DFT results

When Bi substituting for S (next to 3 Sn) in HfSn3S8 (R-3m) (1 in 32) is calculated with optB88-vdW (remark: doubtful), the M_tot per cell is 0.417 μ_B and the highest spin magnetic moment among all atomic sites is 0.036 μ_B.
We ran r2SCAN on a neutral N vacancy (site 2 of 4) in Ga3AlN4 (P3m1) (under +3% of biaxial strain in the (0001) plane, 32-atom cell) (remark: doubtful) and found that its M_tot per cell is 0.168 μ_B and its highest spin magnetic moment among all atomic sites is 0.008 μ_B.
When a neutral V_B center (site 3 of 7) in AlB₇N₈ (Cm, no. 8) (48-atom cell) is calculated with optB88-vdW (remark: doubtful: the moment doesn't fit the electron count, so bands are partly filled on this k-mesh), the M_tot per cell is 2.507 μ_B and the highest spin magnetic moment among all atomic sites is 0.596 μ_B.
When an O_N center (site 2 of 4) in TiMoN₂ (P3m1, no. 156) (25% O) is calculated with r2SCAN (remark: doubtful), the M_tot per cell is 0.227 μ_B.
When a neutral V_As center (next to 1 Al and 3 B) in Al₄B₂As₃Sb₃ (P3m1, no. 156) (36-atom cell) is calculated with PBE (remark: doubtful: the moment doesn't fit the electron count, so bands are partly filled on this k-mesh), the M_tot per cell is 0.524 μ_B and the highest spin magnetic moment among all atomic sites is 0.131 μ_B.
We ran PBE+D3(BJ) on a Bi_Te center (site 3 of 4) in ordered MoS₀.₂₅Se₀.₇₅Te (P3m1, no. 156) (1 in 12) (remark: doubtful) and found that its M_tot per cell is 0.366 μ_B and its highest spin magnetic moment among all atomic sites is 0.059 μ_B.
When a neutral V_Ge center in ordered Mg₂Si₀.₅Ge₀.₅ (P4/mmm, no. 123) (24-atom cell) is calculated with PBEsol (remark: doubtful: a missing or small moment may come from starting with too little spin, or none), the M_tot per cell is 0.000 μ_B and the highest spin magnetic moment among all atomic sites is 0.000 μ_B.
We ran r2SCAN+D3(BJ) on P substituting for S in Ga2SeS (P-6m2) (12.5% P) (remark: doubtful: the moment doesn't fit the electron count, so bands are partly filled on this k-mesh) and found that its M_tot per cell is 0.553 μ_B and its highest spin magnetic moment among all atomic sites is 0.084 μ_B.